Ga3As2Sb (100) surface (space group #5), 6.2 Å slab | PW91 | E_vac − E_CBM 4.60 eV
orthorhombic tridymite (SiO2) (space group C2221), (110) surface, 13.2 Å film | DFT-LDA | E_vac − E_CBM 5.38 eV [lab value: SiO2 (amorphous): electron affinity = 0.9 eV (300 K, approximate)]
SnS2 (tin disulfide) (space group #122), (110) facet, 12.2 Å slab | GGA-PBEsol | E_vac − E_CBM 4.97 eV [lab value: SnS2 (P-3m1): electron affinity = 4.16 eV (single crystal, 300 K, slight surface contamination, possible band bending, XPS and IPES)]
cubic sodium selenoantimonate (001) surface (space group #217), 11.1 Å slab | GGA-PBE | E_vac − E_CBM 4.43 eV